With r²SCAN, we obtain for CoSi (space group No. 14) a density of states within about 0.2 eV of the Fermi level of 0.140 states/eV per atom.
With GGA-PBEsol, we obtain for La2Ag2SiZn (space group P3m1) (on the lattice of La2Ag2SiSn) a density of states within about 0.2 eV of the Fermi level of 1.022 states/eV per atom, a Drude plasma energy (mean over directions) of 3.233 eV, a Drude plasma energy (in the basal plane) of 2.931 eV, a Drude plasma energy (along c) of 3.765 eV, a resistivity times mean free path, ρλ (mean over directions) of 16.58 10⁻¹⁶ Ω m² and a resistivity times mean free path, ρλ (in the basal plane) of 21.16 10⁻¹⁶ Ω m².
With r²SCAN-L, we obtain for VTa4 (space group No. 166) a density of states within about 0.2 eV of the Fermi level of 1.486 states/eV per atom.
With GGA-PBEsol, we obtain for InZnGaAl2 (space group No. 107) a density of states within about 0.2 eV of the Fermi level of 0.363 states/eV per atom, a Drude plasma energy (mean over directions) of 7.491 eV, a Drude plasma energy (in the basal plane) of 8.057 eV, a Drude plasma energy (along c) of 6.206 eV, a resistivity times mean free path, ρλ (mean over directions) of 10.28 10⁻¹⁶ Ω m² and a resistivity times mean free path, ρλ (in the basal plane) of 9.218 10⁻¹⁶ Ω m².
With OFR2, we obtain for W3Ti (space group No. 223) a density of states within about 0.2 eV of the Fermi level of 1.063 states/eV per atom.
With mBEEF, we obtain for Mg2Hf4CN (space group No. 164) a density of states within about 0.2 eV of the Fermi level of 0.500 states/eV per atom.
Calculations on Mg2SiSn (space group I4/mmm) with HISS+SOC yield a density of states within about 0.2 eV of the Fermi level of 0.277 states/eV per atom and a mean Fermi velocity of 12.69 10⁵ m/s.
With r²SCAN, we obtain for AlB2-type ZrB2 (space group P6/mmm) (+1% biaxial strain in the (10-10) plane) a density of states within about 0.2 eV of the Fermi level of 0.098 states/eV per atom, an energy relative to the unstrained cell of 3.799 meV/atom and a mean in-plane stress, positive in tension of 5.811 GPa.
With GGA-PBEsol, we obtain for LiPd2In (space group No. 225) a density of states within about 0.2 eV of the Fermi level of 0.423 states/eV per atom and a mean Fermi velocity of 7.328 10⁵ m/s.
Calculations on Mg4AuGa (space group No. 97) with AM05 yield a density of states within about 0.2 eV of the Fermi level of 0.366 states/eV per atom.
With r²SCAN, we obtain for YGa (space group No. 63) (on the lattice of YSi) a density of states within about 0.2 eV of the Fermi level of 0.702 states/eV per atom and a mean Fermi velocity of 3.312 10⁵ m/s.
Calculations on Sc3Ge (space group Pm-3m) with DFT-LDA yield a density of states within about 0.2 eV of the Fermi level of 1.564 states/eV per atom and a mean Fermi velocity of 2.152 10⁵ m/s.
With OFR2, we obtain for WNi2 (space group No. 71) (+2% biaxial strain in the (001) plane) a density of states within about 0.2 eV of the Fermi level of 0.619 states/eV per atom and a mean Fermi velocity of 4.185 10⁵ m/s.
With HSE12, we obtain for ordered Ta2Ge0.5Si0.5 (space group No. 97) a density of states within about 0.2 eV of the Fermi level of 0.368 states/eV per atom.
With r²SCAN, we obtain for TaWNb2C4 (space group No. 25) (on the lattice of TaWMo2C4) a density of states within about 0.2 eV of the Fermi level of 0.562 states/eV per atom.
With DFT-LDA, we obtain for β-MoGe2 (-3.6% uniaxial strain along [100]) a density of states within about 0.2 eV of the Fermi level of 0.280 states/eV per atom, a mean Fermi velocity of 4.269 10⁵ m/s, an energy relative to the unstrained cell of 18.09 meV/atom and a uniaxial stress, positive in tension of -11.06 GPa.
With OFR2, we obtain for TiRhAl2 (space group No. 123) (on the lattice of TiAgAl2) a density of states within about 0.2 eV of the Fermi level of 0.658 states/eV per atom and a mean Fermi velocity of 3.689 10⁵ m/s.
With GGA-PBEsol, we obtain for LaZn (space group No. 74) a density of states within about 0.2 eV of the Fermi level of 0.846 states/eV per atom, a mean Fermi velocity of 3.952 10⁵ m/s, a Drude plasma energy (mean over directions) of 4.463 eV and a resistivity times mean free path, ρλ (mean over directions) of 12.59 10⁻¹⁶ Ω m².
Calculations on WAl5 (space group No. 155) with SCAN yield a density of states within about 0.2 eV of the Fermi level of 0.250 states/eV per atom.
Calculations on In4BSb5 (space group No. 44) with r²SCAN+D4+SOC yield a density of states within about 0.2 eV of the Fermi level of 0.040 states/eV per atom.
With GGA-PBEsol, we obtain for Hf2WN3 (space group Immm) a density of states within about 0.2 eV of the Fermi level of 0.361 states/eV per atom.
With rMS-RPBEl, we obtain for Pd8TeS (space group P-4) a density of states within about 0.2 eV of the Fermi level of 0.477 states/eV per atom.
With GGA-PBEsol, we obtain for BaVN3 (space group No. 63) a density of states within about 0.2 eV of the Fermi level of 0.239 states/eV per atom.
Calculations on Pd3Si (space group No. 221) with HISS yield a density of states within about 0.2 eV of the Fermi level of 0.231 states/eV per atom, a mean Fermi velocity of 3.436 10⁵ m/s, a shear modulus (Hill average) of 71.46 GPa, a Young's modulus (Hill average) of 191.4 GPa, an elastic constant C11 of 270.3 GPa and an elastic constant C12 of 161.8 GPa.
Calculations on Cu (space group Fm-3m) (+2% uniaxial strain along [110]) with GGA-PBEsol yield a density of states within about 0.2 eV of the Fermi level of 0.300 states/eV per atom, a mean Fermi velocity of 10.83 10⁵ m/s, a Drude plasma energy (mean over directions) of 9.034 eV, a resistivity times mean free path, ρλ (mean over directions) of 6.552 10⁻¹⁶ Ω m², an energy relative to the unstrained cell of 1.939 meV/atom and a uniaxial stress, positive in tension of 2.724 GPa. In experiments on unstrained Cu (Fm-3m), the plasma energy is 9 eV (approximate, Drude plasma energy).
Calculations on TiV2Mo (space group No. 225) (on the lattice of TiNb2Mo) with OFR2 (remark: doubtful) yield a density of states within about 0.2 eV of the Fermi level of 1.105 states/eV per atom, a mean Fermi velocity of 3.132 10⁵ m/s, a spin polarisation near the Fermi level of -34.64 % and a largest spin moment on one atom of 1.200 μB.
Calculations on Cu2NiSiSe2Te2 (space group No. 5) with r²SCAN yield a density of states within about 0.2 eV of the Fermi level of 0.720 states/eV per atom.
Calculations on Ti2AlC MAX phase (space group No. 194) with r²SCAN yield a density of states within about 0.2 eV of the Fermi level of 0.321 states/eV per atom.
Calculations on WPd3 (space group I4/mmm) with r²SCAN+D3(BJ)-ATM yield a density of states within about 0.2 eV of the Fermi level of 0.612 states/eV per atom and a mean Fermi velocity of 4.208 10⁵ m/s.
With HSE, we obtain for TaW2CN2 (space group No. 8) a density of states within about 0.2 eV of the Fermi level of 0.265 states/eV per atom.
With HSE, we obtain for LaAg2Ga2 (space group No. 139) a density of states within about 0.2 eV of the Fermi level of 0.416 states/eV per atom.
With AM05, we obtain for IrZnCuGa (space group F-43m) a density of states within about 0.2 eV of the Fermi level of 0.392 states/eV per atom and a mean Fermi velocity of 8.010 10⁵ m/s.